{"formula": "the gas-phase oxidative addition Ni(CO)3 + HBr → NiHBr(CO)3", "xc": "r2SCAN-D4 on a saddle from the learned potential OrbMol-v2", "remark": "not checked against measurements; DFT didn't confirm this saddle", "electronic energy of the transition structure in step 2 of the 2-step singlet mechanism referenced to the isolated reactants [kJ/mol]": 34.5}
{"formula": "gas-phase silylation reaction HfF4 + Si2Cl6 → Hf(SiCl3)F3 + SiCl3F", "xc": "ωB97M-V on a saddle from the learned potential OrbMol-v2", "remark": "not checked against measurements; DFT didn't confirm this saddle", "electronic energy of the singlet transition state relative to the separated reactants [kJ/mol]": 118.6}
{"formula": "the gas-phase protolysis TiCl4 + CH3C(O)OH → Ti(CH3C(O)O)Cl3 + HCl", "xc": "PW6B95-D3(BJ) on a saddle from the learned potential OrbMol-v2", "remark": "not checked against measurements; DFT didn't confirm this saddle", "electronic energy of the singlet transition state relative to the separated reactants [kJ/mol]": 9.6}
{"formula": "gas-phase ligand exchange between RuHF4 and BH3 to form RuH2F3 and BH2F", "xc": "PBE0-D3(BJ) on a saddle from the learned potential OrbMol-v2", "remark": "not checked against measurements; DFT didn't confirm this saddle", "transition-state electronic energy relative to the separated reactants (doublet path, step 2 of 2) [kJ/mol]": -44.6}